DFT results

(001)-oriented SnCd2GeP4 surface in I-4, terminated by a half layer of P over CdGe, from the bulk band edges; DFT (r2SCAN); valence band maximum below the vacuum level 5.51 eV
baddeleyite-type HfO2, Si_Hf; hybrid DFT (HSE06) (remark: some electrons of Si_Hf(-2) may be the host's own; shallow levels aren't counted); most negative stable charge state -2 e
barium palladium phosphide Ba2PdP3 in P21/c, (100)-oriented surface, terminated by Ba over 2 P; r2SCAN+rVV10; WF 2.56 eV
magnesium zinc sulfide MgZnS2 in Pmc21, (100)-oriented surface, terminated by MgS over ZnS, from the bulk band edges; hybrid DFT (HSE06); valence band maximum below the vacuum level 6.62 eV